Simulation summary

A neutral P atom on Si's site in (2×1) phase of Br-covered Si(001) (2.36 nm² supercell) was studied in r2SCAN+rVV10, where its mean length of the P atom's bonds to the host (in the sixth atomic layer) equals 2.34 Å, its mean length of the P atom's bonds to the host (in the ninth atomic layer) equals 2.34 Å and its mean length of the P atom's bonds to the host (in the top atomic layer, without that site's Br) equals 2.31 Å.